Simulation summary

Ni2Cu (101) surface (I41/amd), 10.3 Å film by PBEsol -> magnetization M 0.35 μB per atom
MoPt2Ag (110) surface (P4/mmm), 7.9 Å film by HISS+SOC -> near-Fermi-level density of states (DOS, window half-width ≈ 0.2 eV) 0.526 states/eV per atom
tantalum phosphide (TaP) (I41md) by r2SCAN0+SOC -> calculated HOMO-LUMO energy gap ΔEHL 0.046 eV
SrCaIn2Al2TeSe7 (P1) by M06-SX -> calculated VBM–CBM gap 2.50 eV